Simulation summary

r2SCAN meta-GGA predicts that Mg6MnAs2 (No. 189) (42% unlike-species pairs, P-62m ordering) (remark: not the ground state) has a formation energy of -0.22 eV per atom.

MACE-MPA-0 (machine-learned potential) gives In2MnSn2S6 (No. 12) a formation energy of -0.47 eV per atom.

r2SCAN meta-GGA predicts that Cd3Y2O6 (R3m) has a formation energy of -2.36 eV per atom.

DFT (PBEsol) predicts that Ca6In2O (No. 225) has a formation energy of -0.92 eV per atom.

DFT-LDA predicts that SnHfS2Se2 (No. 12) (remark: doubtful: it includes the strain energy of another functional's geometry) has a formation energy of -0.97 eV per atom.

DFT (PBEsol) gives Sc2Sn2O7 (No. 12) a formation energy of -2.47 eV per atom.

r2SCAN meta-GGA gives CoNi2Si4 (No. 166) a formation energy of -0.31 eV per atom.

r2SCAN meta-GGA predicts that Sc4CuO7 (No. 12) has a formation energy of -3.17 eV per atom.

RPA@r²SCAN gives Ag5PdSn2 (No. 160) (remark: doubtful: it includes the strain energy of another functional's geometry) a formation energy of -0.08 eV per atom.

r2SCAN meta-GGA predicts that Ba3Sr2Nb4O15 (No. 156) has a formation energy of -3.25 eV per atom.

r2SCAN meta-GGA gives Sc3Ir2Cd3 (No. 189) a formation energy of -0.64 eV per atom.

DFT-LDA predicts that MgZn3SeTe3 (Amm2) (remark: doubtful: it includes the strain energy of another functional's geometry) has a formation energy of -0.50 eV per atom.